r2SCAN+U+rVV10 shifted to the HSE06 gap predicts that Cl8 Fe2 Os1 in P-1 has a long-wavelength index of refraction of 2.18, an ion-clamped dielectric constant of 4.79, an index of refraction n for 589 nm light of 2.09, a Δn(λ → ∞) of 0.381, an optical birefringence at 589 nm of 0.278 and a photon energy hν at the 1 per micron onset of direct absorption of 1.32 eV.

r2SCAN+rVV10 shifted to the HSE06 gap gives Br6 Hf1 Pu1 in C2/m a long-wavelength index of refraction of 3.79.